Calculated properties

Task: estimate the r²SCAN on r²SCAN+rVV10 geometries result for a slab model of the tetragonal HfO<sub>2</sub> (100) surface (P42/nmc, free-standing, 8 cation layers) (Miller indices refer to a 3.6 × 3.6 × 5.2 Å cell, 2 O per 37 Å² cell on each surface replaced by 2 F each) (remark: not checked against measurements; it may have no barrier to the lower form; rough, as the bare film leaves this phase; only metastable).
Answer: E<sub>sub</sub> per substitution of 2 F for one O on the pristine slab, using HF and producing H<sub>2</sub>O (negative when energetically favoured) -2.081 eV